- W on the Hf sublattice at the 180° domain boundary on (100) in polar orthorhombic HfO2 (Pca2_1, No. 29), with the tetragonal pattern kept and the polar layers in register, charge +2, defect at (0, 0, 0) of the non-polar parent's cell, one defect per 51 Å² of wall: HSE06 on r²SCAN+rVV10 geometries (remark: not checked against measurements; uncorrected for its images' field, which can attract the wall) unsigned energy difference of the defect between the two domains 0.009 eV
- amorphous gallium-zinc oxide (2:1 Ga:Zn), O atom (bonded to 2 Ga and 1 Zn at 1.84 to 1.94 Å), defect-free, quenched sample 8: r²SCAN with semicore states (remark: such values missed their lab check; a learned potential made the glass) ¹⁷O NMR quadrupolar coupling parameter C_Q 4.42 MHz
- alpha-aluminium oxide, C–Hf defect pair (C_O–Hf_Al), in its lowest form at each charge: DD-r²SCAN (remark: not checked against measurements) donor level (+/0) above Ev 3.81 eV, dε(+1/0)/dP, referenced to the VBM 3 meV/GPa, d[EC − ε(+1/0)]/dP 47 meV/GPa
- dissociation of adsorbed HCl into adsorbed Cl and H on the Si-terminated Mo3Si(110) surface precovered with 8.9 C per nm², 1.35 nm² cell: r²SCAN+rVV10//rev-vdW-DF2 (remark: the same calculation in rev-vdW-DF2 missed its lab check on clean surfaces' barriers; the surface itself rearranges; may include a further rebuilding of the surface; the clean surface's value is doubtful) ΔETS relative to the clean surface (gas-phase reference for both) 0.15 eV
- interstitial C at the (112)[1-10] symmetric tilt grain boundary in θ-CuAl2, one solute atom per 0.83 nm²: r²SCAN (remark: not checked against measurements; may depend strongly on the coverage; the fracture surfaces are metastable) solute-induced change in the work of separation per solute atom in the Rice-Wang model, lowest-energy site on either fracture surface (negative = embrittling) -0.21 eV, Δ(2γ_int), solute at its most stable site on either fracture surface -0.04 J m⁻², free-surface segregation energy ΔE_seg^FS in CuAl2, relative to the solute on an interstitial bulk site, for the most stable site on either fracture surface (negative = segregation favored) -0.50 eV
- h-boron nitride, Si at the B position, at the measured lattice, charge 0, spin 1/2, about C3v symmetry, nucleus: N with 3 B at 1.45 Å, 3.8 Å from the atom with the most spin, mean of 6 alike: DD-PBE0 on HSE06 geometries ¹⁴N Fermi contact hyperfine constant 0.73 MHz, ¹⁴N anisotropic hyperfine constant b (A∥ = a + 2b) 0.17 MHz, ¹⁴N nuclear quadrupole coupling constant -0.13 MHz, net spin within the atom's Voronoi cell 0.002 electrons
- hydrogen interstitial near the heterointerface of an amorphous HfO2 film on amorphous Al2O3, 1.1 Å into the amorphous Al2O3 from interface 1, bonded to 1 O at charge +1, bonded to 1 Al + 1 Hf at charge -1: HSE06 (remark: one site in one model; one charge is only metastable; its depth differs with its charge; this method missed its lab check) (+1/0) charge transition level above the a-HfO2 VBM 5.54 eV, trap level (+1/0) below EC of a-HfO2 0.02 eV, (+1/0) charge transition level above the a-Al2O3 VBM 5.65 eV, trap level (+1/0) below EC of a-Al2O3 -0.21 eV
- a (001) superlattice of anatase TiO2 and SnO2, 2 and 1 cation planes in turn, stress-free, space group I41/amd, the ideal anatase cell's axes a ≤ b: r²SCAN+rVV10 (remark: not checked against measurements) cell length a 3.824 Å, b 3.824 Å, c lattice parameter 9.948 Å, volume per formula unit 36.37 Å3
- pristine Ta(110), ordered monolayer of the amine C10H6F17N (R-NH2 → RNH2*, R = 1H,1H,2H,2H-perfluorodecyl), 3.26 molecules per nm², 1 per cell: optB88-vdW on rev-vdW-DF2 geometries (remark: this kind of calculation missed its lab check; such changes were mostly too negative; noisy by about 0.05 eV) ΔWF upon coating -1.25 eV
- a shorted capacitor of polar (Pca21) Hf0.5Zr0.5O2 (111) between Ir(111) electrodes, 6 cation planes thick, ordered alloy, fcc Ir strained to fit the film, abrupt single-domain model, polarization counted from cubic fluorite, with 1 O added for each outermost cation at its top interface, at the top electrode: RPBE on r²SCAN+rVV10 geometries (remark: the same calculation in r2SCAN+rVV10 missed its lab check; includes any change in the interface's bonding) electron barrier change ΔΦn upon polarization switching (away from the electrode minus toward it) 0.10 eV
- bare Ir(111) surface, band of the antisymmetric C-H stretch of CH3 bonded to Si (6 modes per cell) at the reacting site before the step Cl* + SiMe3* → SiMe3Cl (earlier: SiMe3Cl dissociates at its bond to Cl), 1.0 nm² cell: r²SCAN+rVV10 mean length of the bonds involved in the stretch 1.097 Å, bond-projected interatomic force constant in Cartesian coordinates 29.4 eV/Å²
- lone Ge adatom on TiN(111) with O filling all the sites that the next N layer would occupy: RPBE (remark: the same calculation in r2SCAN+rVV10 missed its lab check on barriers; an idealized termination) Ea for hopping along the fast-diffusion direction 0.237 eV